When CrTh3N6 in Cmc21 is calculated with r2SCAN, the me* along a is 3.3 mₑ, the me*[010] is 5.0 mₑ and the electron effective mass along the c axis is 7.7 mₑ.
We ran r2SCAN+rVV10 on Ba5Ga4Se10 in Fmm2 and found that its me* along a is 0.58 mₑ, its me*[010] is 0.72 mₑ and its electron effective mass along the c axis is 0.96 mₑ.